Computed values

PBE predicts that ordered Hf0.5Zr0.5S2 (R-3m, No. 166) (remark: doubtful: it includes the strain energy of another functional's geometry) has an enthalpy of formation of -1.36 eV atom⁻¹.
MACE-MPA-0+D3(BJ) (machine-learned potential) gives MgScGaO4 (R3m, No. 160) a bulk modulus B0 of 161 GPa.
PBE predicts that HfAlN (P31m, No. 157) has a density ρ of 9.046 g/cm3, a mean nearest-neighbor separation of 2.120 Å, a lattice constant a of 5.307 Å, a unit-cell edge length c of 4.955 Å and an average Hf-site bond length (3 nearest neighbors) of 2.309 Å.
PBE gives ordered W0.5Mo0.5N (P-6m2, No. 187) (P-6m2 chemical order, 12% hetero-pairs) a density of states within about 0.4 eV of the Fermi energy of 0.464 states/eV per atom.
LDA gives Sn2S2SeTe (P3m1) (-1% biaxial strain in the (0001) plane) a volume per atom of 24.6 Å3/atom.
PBE predicts that Ag3Au (Pm-3m, No. 221) (lattice fixed to that of Ag3In) (remark: doubtful) has a Fermi velocity averaged over the Fermi surface of 10.01 10⁵ m/s.
revPBE predicts that CaF2 (Fm-3m) (+2.25% shear strain between [001] and [110]) has an effective mass of electrons of 0.56 mₑ.
PBE predicts that a 2D sheet of Sb2TaNbS8 (in-plane strain: +0.5%, biaxial) has a strain energy per atom of 0.555 meV/atom and an average in-plane stress (tensile positive) of 0.444 N/m.